First-principles data

## magnesium zinc oxide MgZnO2 (Pmc21), point defect Pb_{Mg}, an ordered alloy
r²SCAN with HSE06 band edges results
remark: such peaks were too low in GaN
emission maximum assuming radiative hole capture by a center of charge 0: 1.08 eV